We ran DFT (LDA) on a neutral vacancy on the Mn sublattice in a sheet of MnAsSe$_{4}$ (36 atoms per supercell, pure elements as reference) (remark: doubtful: it includes the strain energy of another functional's geometry) and found that its defect formation enthalpy ΔH$_{f}$ is 3.85 eV.
When Fe substituting for Co in TiCoPdGa (F$\bar{4}$3m, No. 216) (on 1 of 8 sublattice sites) is calculated with DFT-r2SCAN, the unit-cell edge length a is 6.052 Å, the mean dopant–neighbour distance over the 8 closest atoms is 2.608 Å and the change in cell volume per atom is -0.038 %.
When neutral antisite Te on the Se sublattice (site 6 of 6) in ordered HfSe$_{1.5}$Te$_{0.5}$ (P3m1, No. 156) (36-atom simulation cell) is calculated with DFT-r2SCAN, the density of states N(E) averaged over approximately E$_{F}$ ± 0.4 eV is 0.172 states/eV per atom.
We ran PBEsol0 on CuInHfSe4 (Imma) and found that its theoretical largest energy gap near the Fermi level is 1.446 eV and its theoretical HOMO-LUMO gap is 1.446 eV.
When KBaHgSb (F$\bar{4}$3m, No. 216) is calculated with DFT-r2SCAN, the unit-cell edge length a is 8.319 Å.
When a (1 1 0) slab of PtAuAg$_{2}$ (Pmm2, No. 25) (9.2 Å thick film) is calculated with DFT-r2SCAN (remark: doubtful: the k-mesh, or the interpolation on it, may be too coarse), the electron work function is 4.92 eV.
When a neutral vacancy on the Pt sublattice (next to 10 Fe and 2 Mn) in MnFe$_{8}$Pt$_{3}$ (Cmmm, No. 65) (24-atom simulation cell) is calculated with PBEsol+DMFT (remark: not the ground state), the max. long-lived d moment (PM state) is 3.430 μB and the instantaneous d-shell moment (maximum over sites) is 3.631 μB.
When LiH$_{2}$N (C2/c, No. 15) is calculated with rVV10, the direction-averaged hole mass m$_{h}$ (harmonic mean) is 1.105 m₀.
We ran DFT-PBEsol on HfTa (Pm-3m) and found that its mean atomic volume is 19.3 A^3/atom.
When a neutral vacancy on the O sublattice (site 2 of 3) in NaSr$_{2}$RuO$_{6}$ (P2$_{1}$/c, No. 14) (40-atom simulation cell) is calculated with DFT-r2SCAN, the total spin magnetic moment of the cell is 6 μB and the largest local magnetic moment (spin contribution) is 0.953 μB.
When Cd substituting for Au in Y$_{3}$Au$_{2}$Al$_{3}$ (P31m, No. 157) (on 1 of 6 sublattice sites) is calculated with DFT-HSE06, the density of states N(E) averaged over approximately E$_{F}$ ± 0.4 eV is 0.506 states/eV per atom.
We ran DFT-r2SCAN on a (0 1 0) slab of Sr$_{4}$SbBr$_{5}$ (C2/m, No. 12) (6.9 Å thick film) and found that its average nearest-neighbor distance is 3.084 Å, its extent of the slab's atomic coordinates along the surface normal is 5.951 Å and its minimum interatomic distance is 3.022 Å.